When ZrTi3O8 (Pm) is calculated with HSE06 hybrid DFT, the calculated electronic band gap is 4.16 eV.